{"formula": "M-phase (P21/c) ZrO2 (-111) film with 2 layers of metal ions and vacuum on both sides", "case": "without adsorbed species", "xc": "r2SCAN+rVV10", "remark": "not checked against measurements", "spacing between cation layers 1 and 2 (counted from the surface, mean of both faces) [Å]": 3.186}
{"formula": "amorphous MoO3, OH coverage 4.1 nm⁻² (native MoOx model)", "case": "HfCl4 adsorbed on a full inhibitor layer of butanethiol (bound by BuSH + OH* → C4H9S* + H2O; 4.1 per nm²), less one molecule per cell,, 1.46 nm² supercell, gas pressure 10 Pa", "xc": "transition-state theory on rev-vdW-DF2//r2SCAN+rVV10", "remark": "not checked against measurements; one patch of a glass that a learned potential made; with estimated vibrations", "log10 of the equilibrium fractional coverage by the intact molecule, ignoring reactions (250 °C)": -3.0}
{"formula": "monolayer H-MoTe2 on a polar monolayer of CuInP2S6", "case": "√3×√3 on 1×1 cells, rotated by 30°, the polar layer strained to fit, the polar layer's dipole away from H-MoTe2, which lies on its side without the Cu", "xc": "optB86b-vdW", "remark": "not checked against measurements", "interlayer binding energy [meV/Å²]": 22.52, "interlayer spacing between the facing atomic planes [Å]": 3.290, "electrostatic potential step (vacuum above minus below) [V]": -0.343}
{"formula": "silanol-terminated SiO2 (α-cristobalite, (101) face) with 4.9 single ≡Si–OH sites per nm²", "case": "O atom (in a molecule with no bond to the surface; bonded to C and Si; accepting an H bond from O) of intact adsorbed (3-aminopropyl)triethoxysilane, surface concentration Γ = 0.61 nm⁻²", "xc": "HSE06 ΔSCF on r2SCAN+rVV10 geometries", "remark": "not checked against measurements", "core-level O 1s binding-energy shift (relative to O bonded to C and Si in gaseous APTES) [eV]": 0.50}
{"formula": "CH2OH* → CHOH* + H* step on the Al-terminated γ-TiAl(110) slab", "xc": "harmonic transition-state theory on r2SCAN+rVV10//rev-vdW-DF2", "remark": "the same calculation in rev-vdW-DF2 missed its lab check on barriers; the slab's lower magnetic state isn't used", "log10 of the forward rate constant in s⁻¹ (200 °C)": 4.6, "log10 of the forward rate constant in s⁻¹ (300 °C)": 6.0, "log10 of the forward rate constant in s⁻¹ (400 °C)": 7.1, "log10 of the backward rate constant in s⁻¹ (300 °C, per site at unit coverages)": 3.9}
{"formula": "the gas-phase dissociation Se(NCO)2 → Se(NCO) + NCO", "xc": "PBE0-D3(BJ)//ωB97X-D3(BJ)", "remark": "not checked against measurements", "bond dissociation energy at 0 K [eV]": 2.48}
{"formula": "gas-phase reaction Y(OtBu)3 → Y(OtBu)2 + OtBu", "xc": "a collision-limit estimate on ωB97M(2)//PBE0-D3(BJ)", "remark": "not checked against measurements", "log10 of an upper bound on the high-pressure rate constant in s⁻¹ (200 °C)": -32.3, "log10 of an upper bound on the high-pressure rate constant in s⁻¹ (300 °C)": -23.3, "log10 of an upper bound on the high-pressure rate constant in s⁻¹ (400 °C)": -17.0}
{"formula": "amorphous InGaZnO4 (cooled at 270 K/ps)", "case": "O atom (of a hydroxyl; neighbours Zn at 2.08 Å (which has 4 O), In at 2.22 Å (6 O), In at 2.25 Å (6 O); H at 0.971 Å; 0.97 Å from the defect) at interstitial H (charge +1; as a hydroxyl; nearest metals In at 2.7 Å, Zn at 2.8 Å, In at 2.8 Å, In at 3.1 Å and In at 3.1 Å)", "xc": "r2SCAN with half a core hole", "remark": "such values missed their lab check; a learned potential made the glass; includes a lasting rearrangement of the glass", "shift of the onset of the O K-edge absorption (relative to the same atom without the defect) [eV]": 2.51, "shift of the centroid of the O K-edge absorption (relative to the same atom without the defect) [eV]": 1.81}
{"formula": "oxygen vacancy in W(110)/a-HfO2/W(110) stack", "case": "site in the amorphous HfO2 film with 4 Hf bonds, 4.1 Å from the electrode's outermost plane at interface 1, 8.8×10¹³ cm⁻²", "xc": "LAK", "remark": "one site in one model", "number of Bader electrons that the electrode gains from the defect": 0.74}
{"formula": "SiH2CH3* → CH3* + SiH2* on Ni(111)", "xc": "r2SCAN+rVV10//rev-vdW-DF2", "remark": "the same calculation in rev-vdW-DF2 missed its lab check", "activation barrier from the adsorbed reactant [eV]": 1.05}
{"formula": "bare Ru(0001) surface", "case": "Cl atom (in Cl4Ta; bonded to Ta) of the adsorbed product of the step TaCl5 → TaCl4* + Cl*, surface concentration Γ = 0.99 nm⁻²", "xc": "r2SCAN+rVV10", "remark": "the product may have lower forms", "bond length Cl-Ta [Å]": 2.30, "height above the adsorbate-free surface's top heavy atom [Å]": 3.6}
{"formula": "an extra Cu atom in amorphous Zn2SiO4", "case": "mean over cells' lowest sites", "xc": "PBEsol on r2SCAN geometries", "remark": "not checked against measurements; a learned potential made the glass", "transition level above valence band (+2/+1) [eV]": 0.75}